Calculated properties

## Ba2 Ga4 Mg1 Zn3 [P-4m2, no. 115]
DFT (r2SCAN) results
remark: metallic, and in good metals electrons carry most of the heat
K/G: 1.50
longitudinal wave velocity: 4.07 km/s
transverse speed of sound: 2.42 km/s
Debye velocity: 2.68 km/s
characteristic Debye temperature Θ: 281 K
minimum lattice thermal conductivity: 0.62 W/(m·K)

## Cu6AuGe2 [P-62m]
DFT (r2SCAN) results
calculated band gap including spin-orbit coupling: 0.00 eV

## Ho1 Na2 S4 Y1 [P2/m, no. 10]
r2SCAN shifted to the HSE06 gap results
long-wavelength refractive index: 2.21
ion-clamped dielectric constant: 4.87
refractive index at 589 nm: 2.31
static electronic birefringence: 0.109
birefringence at 589 nm: 0.135
reciprocal dispersive power: 16

## Ti4Ta2NbMo2 [P-1]
DFT (r2SCAN) results
elastic stiffness C45: 3.8 GPa
elastic stiffness C46: 7.1 GPa
elastic stiffness C56: 2.7 GPa

## N4 Ta3 Ti1 [Pm-3m, no. 221]
DFT (r2SCAN) results
density of states at the Fermi level with spin-orbit coupling: 0.42 per eV per atom
cohesive energy with SOC: 7.02 eV per atom

## C1 Hf1 Sb1 Ti1 [P-3m1, no. 164]
DFT (r2SCAN) results
unscreened Drude plasma energy: 4.59 eV
minimum unscreened plasma energy over polarizations: 3.42 eV
ħω of the lowest plasmon: 19.26 eV
plasmonic FOM (−Re ε/Im ε) at 633 nm: 0.13
opaque-surface solar absorptance α_sol: 42 %
T_lum (film thickness 10 nm): 29 %

## La4Zn2InAl [R-3m]
DFT (r2SCAN) results
unscreened Drude plasma energy: 2.57 eV
minimum unscreened plasma energy over polarizations: 2.41 eV
ħω of the lowest plasmon: 11.69 eV
plasmonic FOM (−Re ε/Im ε) at 633 nm: 0.08
opaque-surface solar absorptance α_sol: 40 %
T_lum (film thickness 10 nm): 19 %

## Au4 Ba8 Sr1 [C2/m, no. 12]
DFT (r2SCAN) results
elastic stiffness C46: 1.2 GPa

## Mn2 O9 P2 [Pnma, no. 62]
r2SCAN+U shifted to the HSE06 gap results
a-axis refractive index at 589 nm: 2.29
refractive index at 589 nm for light polarized along b: 2.40
index of refraction along c at a wavelength of 589 nm: 2.16

## Ni9 Sn2 W1 [P4/mmm, no. 123]
DFT (r2SCAN) results
Sn 5p orbital occupancy per atom: 3.0
occupied Sn 5p band centre relative to E_F: -4.80 eV

## Ga1 Mn1 O6 Ta1 [P42nm, no. 102]
r2SCAN+U results
E_hull: 26 meV/atom
theoretical density: 7.19 g/cm³
energy of formation including the spin-orbit interaction: -2.442 eV per atom

## Al2 Y2 Zn15 [R-3m, no. 166]
DFT (r2SCAN) results
volume: 16 A^3/atom